{"formula": "Cr4Sn2O9F2", "sg": "C2/m, no. 12", "xc": "PBE+U", "energy of formation [eV per atom]": -1.99}
{"formula": "ordered CsGeCl1.5Br1.5", "sg": "P-4m2, no. 115", "xc": "PBEsol", "energy of formation [eV per atom]": -1.32}
{"formula": "HfSiC2", "sg": "Cm, no. 8", "xc": "PBE", "remark": "doubtful: it includes the strain energy of another functional's geometry", "energy of formation [eV per atom]": -0.09}
{"formula": "MnCoNi2", "sg": "Pmmm, no. 47", "xc": "LDA", "remark": "doubtful: it includes the strain energy of another functional's geometry", "energy of formation [eV per atom]": 0.04}
{"formula": "PtNiCuAl3", "sg": "P3m1, no. 156", "xc": "PBEsol", "energy of formation [eV per atom]": -0.65}
{"formula": "CsRbH2", "sg": "P4/mmm", "xc": "PBEsol", "energy of formation [eV per atom]": -0.17}
{"formula": "IrPd3Si4", "sg": "Pm, no. 6", "xc": "PBE", "energy of formation [eV per atom]": -0.58}
{"formula": "TiTaC2", "sg": "P4/mmm, no. 123", "xc": "PBE", "energy of formation [eV per atom]": -0.83}
{"formula": "Ca3LaVO6", "sg": "C2/c", "xc": "PBE+U", "energy of formation [eV per atom]": -3.15}
{"formula": "Ge3C", "sg": "P3m1, no. 156", "xc": "PET-OMAD-S (machine-learned potential)", "energy of formation [eV per atom]": 0.50}
{"formula": "Pb2SnTiO6", "sg": "P4/mmm, no. 123", "xc": "PBEsol", "energy of formation [eV per atom]": -1.96}
{"formula": "ordered Ba0.5Sr0.5Hf0.5Ti0.5O3", "sg": "Pmm2, no. 25", "xc": "TPSS", "energy of formation [eV per atom]": -3.32}
{"formula": "FePd3B4", "sg": "Pm, no. 6", "xc": "PET-OMat-S (machine-learned potential)", "energy of formation [eV per atom]": -0.05}
{"formula": "ordered Si2.5Ge0.5C2", "sg": "R3m, no. 160", "xc": "PBE+rVV10L", "remark": "doubtful: it includes the strain energy of another functional's geometry", "energy of formation [eV per atom]": -0.02}
{"formula": "NiP2", "sg": "Pnnm, no. 58", "xc": "PET-OMat-S (machine-learned potential)", "energy of formation [eV per atom]": -0.40, "expt.": "NiP2 (C2/c): formation enthalpy -40 kcal/mol, or -0.578 eV/atom (298 K)"}
{"formula": "Tm9Co5Si8", "sg": "Immm, no. 71", "xc": "PBE", "energy of formation [eV per atom]": -0.73}
{"formula": "V3ReS4Se4", "sg": "P-6m2, no. 187", "xc": "PBE+D3(BJ)", "energy of formation [eV per atom]": -0.70}
{"formula": "ordered W0.75Mo0.25Ge0.25Si1.75", "sg": "Imm2, no. 44", "xc": "SevenNet-0 (machine-learned potential)", "energy of formation [eV per atom]": -0.40}
{"formula": "Hf4C3N", "sg": "Pm-3m, no. 221", "xc": "PBE", "energy of formation [eV per atom]": -1.26}
{"formula": "YNb", "sg": "Pm-3m", "xc": "PBE", "energy of formation [eV per atom]": 0.58}
{"formula": "Zn3P2", "sg": "Pn-3m, no. 224", "xc": "r2SCAN", "energy of formation [eV per atom]": -0.08, "expt.": "Zn3P2 (P42/nmc): formation enthalpy -165.3 kJ/mol (298 K)"}
{"formula": "CaNi2As2", "sg": "I4/mmm, no. 139", "xc": "SevenNet-0 (machine-learned potential)", "energy of formation [eV per atom]": -0.69}
{"formula": "ScLuAlInO6", "sg": "R3, no. 146", "xc": "SevenNet-0 (machine-learned potential)", "energy of formation [eV per atom]": -2.87}
{"formula": "NaAg3H4", "sg": "Pmmm, no. 47", "xc": "PBE", "energy of formation [eV per atom]": 0.23}
{"formula": "V2WC3", "sg": "P-62c, no. 190", "xc": "PET-OMAD-S (machine-learned potential)", "energy of formation [eV per atom]": -0.28}
{"formula": "ordered CdS0.875Se0.125", "sg": "P3m1, no. 156", "xc": "LDA", "energy of formation [eV per atom]": -0.67}
{"formula": "InGaAlP3", "sg": "Cm, no. 8", "xc": "PBEsol", "energy of formation [eV per atom]": -0.39}
{"formula": "NbCuCoAg", "sg": "Pmmm, no. 47", "xc": "PBEsol", "energy of formation [eV per atom]": 0.21}
{"formula": "TaVO5", "sg": "I4mm, no. 107", "xc": "PBEsol", "remark": "doubtful", "energy of formation [eV per atom]": -2.45}
{"formula": "ordered Ge1.5Si0.5C", "sg": "P3m1, no. 156", "xc": "LDA", "remark": "doubtful: it includes the strain energy of another functional's geometry", "energy of formation [eV per atom]": 0.40}
{"formula": "PbSe", "sg": "Pm-3m, no. 221", "xc": "PET-MAD-S 1.6 (machine-learned potential)", "remark": "doubtful: it includes the strain energy of another functional's geometry", "energy of formation [eV per atom]": -0.42, "expt.": "PbSe (Fm-3m): formation enthalpy -102.9 kJ/mol (298 K)"}
{"formula": "ordered In0.625Ga0.375Te", "sg": "C2, no. 5", "xc": "LDA", "remark": "doubtful: it includes the strain energy of another functional's geometry", "energy of formation [eV per atom]": -0.21}